Al2SbAs [P-4m2], Se substituting for As, 1 in 8 by DFT-PBEsol → a-axis lattice constant 4.215 Å, lattice constant c 5.867 Å, average of the 4 shortest interatomic distances from the doping site 2.589 Å, relative change in mean atomic volume 0.197 %